First-principles data

Compound & Space group & System & Method & Remark & Surface energy [J/m2] \\
\hline
B5PAs3Sb & R3m & (11-20) surface, 3.4 Å film & MS-PBEl & doubtful: it includes the strain energy of another functional's geometry & 0.93 \\
SrNbIr & P4/nmm & (1 0 0) surface, 6.8 Å film & PET-OMat-S (machine-learned potential) & - & 1.18 \\
NaNdSe2 & R-3m & (11-20) surface, 8.4 Å film & PBEsol & - & 0.70 \\
NiCuTe & P4/nmm & (0 0 1) surface, 17.3 Å film & r2SCAN+rVV10 & - & 0.67 \\
Y2ScZr3N6 & C2/m & (010) surface, 4.9 Å film & r2SCAN+SOC & doubtful: it includes the strain energy of another functional's geometry & 2.66 \\
Al5Se8 & F-43m & (001) surface, 10.4 Å film & TM & doubtful: it includes the strain energy of another functional's geometry & 0.23 \\
Co3PdNi2 & P-6m2 & (11-20) surface, 7.6 Å film & vdW-DF2 & doubtful: it includes the strain energy of another functional's geometry & 1.41 \\
Ag2TlAsS4 & I222 & (0 1 0) surface, 6.8 Å film & MACE-MPA-0 (machine-learned potential) & - & 0.12 \\
Sc2CuGa2 & C2/m & (010) surface, 8.2 Å film & AM05 & doubtful: it includes the strain energy of another functional's geometry & 1.76 \\
LiVSi2O6 clinopyroxene & C2/c & (0 0 1) surface, 4.9 Å film & PBEsol & - & 1.46 \\
La3SnSb2 & Immm & (100) surface, 9.0 Å film & r2SCAN & - & 0.92 \\
perovskite SrHfS3 & Pnma & (100) surface, 14.1 Å film & r2SCAN+D3(BJ)+SOC & - & 0.82 \\
CaNi2Ga2 & P4/nmm & (1 0 0) surface, 6.2 Å film & PET-OMat-S (machine-learned potential) & - & 1.03 \\
Co2PdAl3 & P4/mmm & (1 1 0) surface, 4.0 Å film & r2SCAN+rVV10 & - & 2.16 \\
CaSc4Zn5 & P4/mmm & (1 0 1) surface, 6.6 Å film & HISS & doubtful: it includes the strain energy of another functional's geometry & 1.47 \\
SrLaCoH6 & F-43m & (1 1 0) surface, 7.7 Å film & r2SCAN & doubtful: it includes the strain energy of another functional's geometry & 0.85 \\
Sc3Pt2In & P4/mmm & (1 0 1) surface, 6.3 Å film & vdW-DF2 & doubtful: it includes the strain energy of another functional's geometry & 1.13 \\
Pt2Pd7 & P-62m & (10-10) surface, 13.1 Å film & HISS & doubtful: it includes the strain energy of another functional's geometry & 1.38 \\
Ti5Te4 & I4/m & (101) surface, 13.8 Å film & vdW-DF3-opt1 & doubtful: it includes the strain energy of another functional's geometry & 1.36 \\
germanium ditelluride (GeTe2) & I-42d & (1 1 0) surface, 10.3 Å film & HSE06 & doubtful: it includes the strain energy of another functional's geometry & 0.39 \\
Be2Hf & P6/mmm & (11-20) surface, 11.3 Å film & HSE06 & doubtful: it includes the strain energy of another functional's geometry & 2.77 \\
RhCo2Ni & I4/mmm & (1 0 0) surface, 5.4 Å film & r2SCAN & - & 2.34 \\
Ag2GeSSe2 & Cmc21 & (100) surface, 6.1 Å film & vdW-DF3-opt2 & doubtful: it includes the strain energy of another functional's geometry & 0.26 \\
Ta2VRu5 & Pbam & (1 0 0) surface, 10.7 Å film & r2SCAN+SOC & doubtful: it includes the strain energy of another functional's geometry & 3.13 \\